Calculated properties

crystal, system, method, remark, initial-state Zn 1s core-level binding energy shift relative to the Zn average in the defect-free film [eV], "Zn 1s BE shift (initial state only, same atom, defective minus pristine) [eV]"
amorphous indium zinc oxide with an atomic In:Zn ratio of 1:2, "Zn atom (bonded to 4 O; 3.92 Å from the defect) at an O vacancy with two H 4.1 and 4.2 Å away (charge 0; as two H on metals; the missing O was bonded to 4 In; the metals nearest to the vacant site are In at 2.3 Å, In at 2.6 Å, In at 2.6 Å, In at 2.8 Å and Zn at 3.0 Å)", r2SCAN, not checked against measurements; a learned potential made the glass; with the core hole its sign may differ, 0.04, -0.22
amorphous In-Zn oxide (In:Zn = 1:5), "Zn atom (bonded to 4 O; 3.26 Å from the defect) at interstitial H (charge +1; as a hydroxyl; nearest metals Zn at 2.4 Å, Zn at 2.6 Å, Zn at 2.6 Å, Zn at 2.8 Å and Zn at 2.9 Å)", r2SCAN, "not checked against measurements; a learned potential made the glass; includes a lasting rearrangement of the glass; without the cell's charged background, about 0.2 eV higher per unit of positive charge; with the core hole its sign may differ", 0.32, -0.11
amorphous gallium zinc oxide with an atomic Ga:Zn ratio of 1:5, "Zn atom (bonded to 4 O; 3.85 Å from the defect) at an O vacancy (charge +2; the missing O was bonded to 2 Ga and 1 Zn; nearest metals Ga at 1.9 Å, Zn at 2.2 Å, Zn at 3.3 Å, Zn at 3.5 Å and Zn at 3.5 Å)", r2SCAN, "not checked against measurements; a learned potential made the glass; includes a lasting rearrangement of the glass; without the cell's charged background, about 0.2 eV higher per unit of positive charge; with the core hole its sign may differ", 0.42, 0.50
amorphous indium zinc oxide with an atomic In:Zn ratio of 1:1, "Zn atom (bonded to 4 O; 2.82 Å from the defect) at interstitial H (charge -1; as a hydroxyl; nearest metals Zn at 2.4 Å, Zn at 2.5 Å, Zn at 2.8 Å, Zn at 2.8 Å and Zn at 2.8 Å)", r2SCAN, "not checked against measurements; a learned potential made the glass; it may ionize in a larger cell; metals trap two of the electrons, and in HSE06 such forms are almost never as stable as charge +1; without the cell's charged background, about 0.2 eV higher per unit of positive charge; with the core hole its sign may differ", 0.27, 0.17
amorphous gallium zinc oxide with an atomic Ga:Zn ratio of 1:1, "Zn atom (bonded to 4 O; 3.90 Å from the defect) at an O vacancy holding one H (charge +1; as H on metal; the missing O was bonded to 2 Ga and 1 Zn; nearest metals Ga at 1.5 Å, Ga at 2.1 Å, Zn at 2.3 Å, Ga at 3.3 Å and Ga at 3.4 Å)", r2SCAN, "not checked against measurements; a learned potential made the glass; without the cell's charged background, about 0.2 eV higher per unit of positive charge; with the core hole its sign may differ", 0.13, 0.08
amorphous In-Ga-Zn oxide (In:Ga:Zn = 3:1:1), "Zn atom (bonded to 4 O; 3.67 Å from the defect) at interstitial H (charge -1; as a hydroxyl; nearest metals In at 2.7 Å, In at 2.7 Å, In at 2.7 Å, In at 2.8 Å and Ga at 3.1 Å)", r2SCAN, "not checked against measurements; a learned potential made the glass; metals trap two of the electrons, and in HSE06 such forms are almost never as stable as charge +1; includes a lasting rearrangement of the glass; without the cell's charged background, about 0.2 eV higher per unit of positive charge; with the core hole its sign may differ", 0.34, 0.21
low-density non-crystalline InGaZnO4 (mass density 5.24 g/cm³), "Zn atom (bonded to 4 O; 3.35 Å from the defect) at an O vacancy (charge +2; the missing O was bonded to 1 In, 1 Ga and 1 Zn; nearest metals Ga at 2.4 Å, In at 2.5 Å, Zn at 2.6 Å, Ga at 2.8 Å and Zn at 3.3 Å)", r2SCAN, "not checked against measurements; a learned potential made the glass; without the cell's charged background, about 0.2 eV higher per unit of positive charge; with the core hole its sign may differ", 0.34, 0.07
amorphous gallium zinc oxide with an atomic Ga:Zn ratio of 1:2, "Zn atom (bonded to 4 O; 3.62 Å from the defect) at an O vacancy (charge +2; the missing O was bonded to 4 Zn; nearest metals Zn at 1.9 Å, Zn at 2.1 Å, Zn at 2.4 Å, Zn at 3.0 Å and Zn at 3.3 Å)", r2SCAN, "not checked against measurements; a learned potential made the glass; without the cell's charged background, about 0.2 eV higher per unit of positive charge; with the core hole its sign may differ", -0.17, -0.17
amorphous gallium zinc oxide with an atomic Ga:Zn ratio of 5:1, "Zn atom (bonded to 5 O; 3.90 Å from the defect) at an O vacancy (charge +2; the missing O was bonded to 3 Ga; nearest metals Ga at 2.6 Å, Ga at 2.7 Å, Ga at 2.8 Å, Ga at 3.0 Å and Ga at 3.4 Å)", r2SCAN, "not checked against measurements; a learned potential made the glass; without the cell's charged background, about 0.2 eV higher per unit of positive charge; with the core hole its sign may differ", -0.10, 0.03
amorphous indium zinc oxide with an atomic In:Zn ratio of 2:1, "Zn atom (bonded to 4 O; 2.67 Å from the defect) at an O vacancy holding one H (charge +1; as H on metal; the missing O was bonded to 3 In and 1 Zn; nearest metals In at 2.1 Å, In at 2.2 Å, In at 2.5 Å, Zn at 2.7 Å and In at 3.6 Å)", r2SCAN, "not checked against measurements; a learned potential made the glass; includes a lasting rearrangement of the glass; without the cell's charged background, about 0.2 eV higher per unit of positive charge; with the core hole its sign may differ", 0.40, 0.15
amorphous indium zinc oxide with an atomic In:Zn ratio of 1:3, "Zn atom (bonded to 4 O; 2.95 Å from the defect) at an O vacancy holding two H (charge 0; as two H on metals; the missing O was bonded to 3 In and 1 Zn; nearest metals In at 1.7 Å, Zn at 2.3 Å, In at 2.4 Å, In at 2.7 Å and In at 3.6 Å)", r2SCAN, not checked against measurements; a learned potential made the glass; with the core hole its sign may differ, -0.09, 0.05
amorphous Ga-Zn oxide (Ga:Zn = 2:1), "Zn atom (bonded to 3 O; 3.79 Å from the defect) at interstitial H (charge -1; as H on metal; nearest metals Ga at 1.6 Å, Zn at 2.1 Å, Zn at 2.8 Å, Ga at 2.9 Å and Zn at 3.5 Å)", r2SCAN, "not checked against measurements; a learned potential made the glass; usually not the lowest form at this charge; includes a lasting rearrangement of the glass; without the cell's charged background, about 0.2 eV higher per unit of positive charge; with the core hole its sign may differ", -0.18, -0.04
amorphous In-Ga-Zn oxide (In:Ga:Zn = 1:3:6), "Zn atom (bonded to 4 O; 2.67 Å from the defect) at interstitial H (charge -1; as a hydroxyl; nearest metals Zn at 2.2 Å, Zn at 2.4 Å, Ga at 2.4 Å, Zn at 2.7 Å and Zn at 2.8 Å)", r2SCAN, "not checked against measurements; a learned potential made the glass; metals trap two of the electrons, and in HSE06 such forms are almost never as stable as charge +1; includes a lasting rearrangement of the glass; without the cell's charged background, about 0.2 eV higher per unit of positive charge; with the core hole its sign may differ", -0.02, 0.04
amorphous indium gallium zinc oxide with an atomic ratio of In:Ga:Zn = 5:1:3, "Zn atom (bonded to 4 O; 2.40 Å from the defect) at interstitial H (charge +1; as a hydroxyl; nearest metals Zn at 2.3 Å, Zn at 2.4 Å, Zn at 2.6 Å, In at 2.8 Å and Zn at 3.0 Å)", r2SCAN, "not checked against measurements; a learned potential made the glass; without the cell's charged background, about 0.2 eV higher per unit of positive charge; with the core hole its sign may differ", -0.03, 0.38
amorphous indium gallium zinc oxide with an atomic ratio of In:Ga:Zn = 1:3:2, "Zn atom (bonded to 4 O; 2.62 Å from the defect) at interstitial H (charge +1; as a hydroxyl; nearest metals Ga at 2.4 Å, Ga at 2.5 Å, Ga at 2.5 Å, Zn at 2.6 Å and In at 3.1 Å)", r2SCAN, "not checked against measurements; a learned potential made the glass; without the cell's charged background, about 0.2 eV higher per unit of positive charge; with the core hole its sign may differ", 0.18, 0.29
amorphous indium gallium zinc oxide with an atomic ratio of In:Ga:Zn = 5:1:6, "Zn atom (neighbours O at 1.86, 1.92, 1.98 and 2.29 Å; nearest metal Zn at 2.70 Å; 2.68 Å from the defect) at an O vacancy (charge +2; the missing O was bonded to 1 In and 2 Zn; nearest metals In at 2.2 Å, Zn at 2.7 Å, Zn at 2.8 Å, Zn at 2.8 Å and Zn at 3.0 Å)", r2SCAN, "not checked against measurements; a learned potential made the glass; includes a lasting rearrangement of the glass; without the cell's charged background, about 0.2 eV higher per unit of positive charge; with the core hole its sign may differ", 0.54, 0.76